At the PET-OMAD-S (machine-learned potential) level, Sn2CGe in R3m shows a mean atomic volume of 21.5 A^3/atom.